DFT results

- strontium tin germanide SrSnGe [#194]: DFT (r2SCAN) calculated fundamental gap including spin–orbit effects 0.00 eV
- calcium hafnium platinum silicide Ca₂HfPt₄Si₃ [#115]: DFT (r2SCAN) Re εr at 633 nm wavelength -0.04, ε″(633 nm) 13
- Ba₃GeO₅ [#215]: r2SCAN shifted to the HSE06 gap long-wavelength index of refraction 1.82, clamped-ion dielectric permittivity ε(∞) 3.32, index of refraction n for 589 nm light 1.85, Vd 38, direct absorption onset at α = 1 μm⁻¹ 4.98 eV, calculated E_onset − Eg 1.11 eV [observed: Ba3GeO5 (tetragonal): refractive index = 1.9 (at 589 nm, least principal value)]
- intermetallic Hf₄Zn₃In [#47]: DFT (r2SCAN) formation energy from the elements -0.19 eV/atom
- intermetallic Pd₆PtZn [#225]: DFT (r2SCAN) Re εr at 633 nm wavelength -15, ε″(633 nm) 14
- FeSb₃P₄O₁₆ [#6], 121Sb Mössbauer spectrum: DFT (r2SCAN) average isomer shift relative to InSb -8.40 mm/s
- intermetallic Rh₂IrZn₅ [#139]: DFT (r2SCAN) (remark: metallic, and in good metals electrons carry most of the heat) bulk modulus divided by modulus of rigidity 2.55, longitudinal speed of sound 5.01 km/s, shear wave velocity 2.54 km/s, vm 2.85 km/s, TD 357 K, theoretical minimum κL 1.0 W/mK
- potassium europium copper sulfide KEu₂CuS₆ [#70]: DFT (r2SCAN) calculated band gap in the semiconducting spin channel 1.91 eV